{"formula": "cadmium indium selenide", "sg": "I-42m", "xc": "DFT (r2SCAN)", "lattice parameter along the a axis [Å]": 5.832, "unit-cell edge length c [Å]": 24.07}